DFT results

With r²SCAN, we obtain for Ga2MgN4Si (space group I-42m, tetragonal) (temperature: 600 K) a phononic part of the thermal conductivity of 36 W/(m K), an isotopically pure lattice thermal conductivity of 37 W/(m K), a lattice thermal conductivity including grain-boundary scattering (100 nm grains) of 17 W/(m K), a thermal diffusivity of the lattice of 11 mm²/s, a constant-volume heat capacity of 3.34 MJ/(m³ K) and a mode-heat-capacity-weighted average anharmonic linewidth as a percentage of frequency of 0.90.
Calculations on Heusler Ru2SnTi (temperature: 600 K) with r²SCAN yield a 50% quantile of the κL-weighted phonon frequency distribution of 116 cm^-1 and a 90% quantile of the κL-weighted phonon frequency distribution of 215 cm^-1.
With HSE06+SOC, we obtain for holes in Ba2SrMoO6 (space group C2/m) a maximum PF/τ at 300 K of 13 ×10¹⁰ W/(m K² s), a maximum PF/τ at 600 K of 21 ×10¹⁰ W/(m K² s) and a maximum PF/τ at 900 K of 25 ×10¹⁰ W/(m K² s).
Calculations on Li2S3Sn (space group C2/c, monoclinic) with r²SCAN yield a highest polar LO phonon frequency of 384 cm^-1.
With r²SCAN+rVV10, we obtain for indium monosulfide (space group C2/m, monoclinic) (temperature: 600 K) a median phonon mean free path for heat conduction of 16 nm, a median speed of heat-carrying phonons of 2.1 km/s and a median relaxation time τ of the heat carriers of 6.6 ps.
With r²SCAN+rVV10, we obtain for Al2Mg2Se5 (space group P-3m1, trigonal) (temperature: 300 K) a phonon frequency at 50% of cumulative κ_lat (grain size 100 nm) of 79 cm^-1 and a phonon frequency at 90% of cumulative κ_lat (grain size 100 nm) of 125 cm^-1.
Calculations on Ca3P4Sr2 (space group P21/c, monoclinic) with r²SCAN yield a formation energy from the elements of -1.32 eV/atom.
With HSE06+SOC, we obtain for electrons in FeP4Ru (space group P2/m, monoclinic) a Seebeck coefficient α for a doping density of 1e+18/cm³ at 300 K of -529 μV/K, a Seebeck coefficient α for a doping density of 1e+19/cm³ at 300 K of -333 μV/K, a Seebeck coefficient α for a doping density of 1e+20/cm³ at 300 K of -152 μV/K and a Seebeck coefficient α for a doping density of 1e+21/cm³ at 300 K of -45 μV/K.
Calculations on tin monoselenide (space group P21/m, monoclinic) with r²SCAN (remark: The slope is steeper than 3 meV/K, far beyond any that we have tested, so it's doubtful; By 300 K the gap moves by over half of itself, which is too much for a theory of second order) yield a constant-volume temperature coefficient of the bandgap at 300 K of -4.99 meV/K, an electron-phonon zero-point renormalization of the band gap (fixed lattice) of -219 meV and a constant-volume vibrational band-gap renormalisation at 300 K of -1536 meV.
With r²SCAN, we obtain for La3LuBeS7 (space group P63) (at 600 K) a phonon frequency at 50% of cumulative κ_lat (grain size 100 nm) of 41 cm^-1 and a phonon frequency at 90% of cumulative κ_lat (grain size 100 nm) of 140 cm^-1.
Calculations on CaO11P2Ta2 (space group C2/c, monoclinic) with r²SCAN yield a strongest IR peak position of 830 cm^-1, an intensity of the strongest infrared line of 3426 km/mol, a sum of infrared (IR) band intensities of 22959 km/mol and a highest polar LO phonon frequency of 1214 cm^-1.
Calculations on electrons in La4Ti3O12 (space group R-3) with r²SCAN+SOC yield a Seebeck coefficient α for a doping density of 1e+18/cm³ at 300 K of -791 μV/K, a Seebeck coefficient α for a doping density of 1e+19/cm³ at 300 K of -593 μV/K, a Seebeck coefficient α for a doping density of 1e+20/cm³ at 300 K of -397 μV/K and a Seebeck coefficient α for a doping density of 1e+21/cm³ at 300 K of -209 μV/K.
With r²SCAN, we obtain for Dy2HfS5 (space group Pnma, orthorhombic) a mean Dy on-site force constant of 120 N/m, a mean Hf on-site force constant of 201 N/m and a mean S on-site force constant of 130 N/m.
Calculations on electrons in C3H12NNaO8P2 (space group P-1, triclinic) with HSE06+SOC yield a Seebeck coefficient α for a doping density of 1e+18/cm³ at 300 K of -539 μV/K, a Seebeck coefficient α for a doping density of 1e+19/cm³ at 300 K of -342 μV/K, a Seebeck coefficient α for a doping density of 1e+20/cm³ at 300 K of -156 μV/K and a Seebeck coefficient α for a doping density of 1e+21/cm³ at 300 K of -25 μV/K.
With r²SCAN+SOC, we obtain for electrons in AuBaFSe (space group Cmme, orthorhombic) a Seebeck coefficient α for a doping density of 1e+18/cm³ at 900 K of -642 μV/K, a Seebeck coefficient α for a doping density of 1e+19/cm³ at 900 K of -444 μV/K, a Seebeck coefficient α for a doping density of 1e+20/cm³ at 900 K of -257 μV/K and a Seebeck coefficient α for a doping density of 1e+21/cm³ at 900 K of -112 μV/K.
Calculations on germanium(IV) sulfate (space group C2/c, monoclinic) with r²SCAN+rVV10 yield a S–O nearest-neighbor distance of 1.41 Å and a Ge–O nearest-neighbor distance of 1.85 Å.